Calculated properties

[ωB97M-V//ωB97X-D3(BJ)] the gas-phase dissociation CrO2(OEt)2⁻ → CrO(OEt)2⁻ + O (remark: not checked against measurements; the double hybrid and the other functionals disagree): dissociation energy at 0 K = 5.10 eV
[rev-vdW-DF2] bare GaN(10-10), band of the antisymmetric C-H stretch of CH3 bonded to N (4 modes per cell) at the reacting site after the step SiMe3(NMe2) → SiMe3* + NMe2*, 1.0 nm² cell (remark: the product may have lower forms): mean length of the stretching bonds = 1.110 Å